Calculated properties

optB86b-vdW run on YPaO4 [I41/amd], (110) surface, 7.5 Å film finished: conduction band minimum below the vacuum level = 2.21 eV